- YSc3InN5 (space group Imm2): rev-vdW-DF2 computed energy gap 0.56 eV
- InGa5P3Sb3 (space group P3m1): DFT-r2SCAN computed energy gap 0.00 eV
- MnSr₂O₂Cl₂ (space group I4/mmm): DFT (LDA) computed energy gap 0.00 eV
- ZrPtNiZn (space group I-4m2): DFT-HSE06 computed energy gap 0.00 eV
- ordered Ga₀.₅Al₀.₅As (space group Pmm2), on the lattice of GaAlP2: DFT-r2SCAN computed energy gap 1.48 eV
- Mg2CdHgSe4 (space group I-42m): MS-PBEl computed energy gap 1.36 eV
- Cu₂Au₂ZrScMg₂ (space group P-4m2): WC computed energy gap 0.00 eV
- BaCsSb (space group P4/nmm): DFT-HSE06 computed energy gap 1.50 eV
- WLuN₃ (space group P2₁/m): WC computed energy gap 1.11 eV
- Mo₂TiNb₂ (space group I4/mmm): vdW-DF-cx computed energy gap 0.00 eV
- ordered Mg₀.₅Cd₀.₅F₂ (space group I4₁md): TPSSh computed energy gap 5.50 eV
- InV₂ (space group I4/mmm): HSEsol computed energy gap 0.00 eV
- NiZnSb (space group F-43m): vdW-DF3-opt2 computed energy gap 0.00 eV
- Al₂Pt₅Gd (space group I4/mmm): DFT-HSE06 computed energy gap 0.00 eV
- CuNiIrBa (space group R3m), +1.6% biaxial strain in the (0001) plane, other dimensions held: DFT-HSE06 computed energy gap 0.00 eV
- Sn₂Nb₃Hf (space group Amm2): DFT-r2SCAN computed energy gap 0.00 eV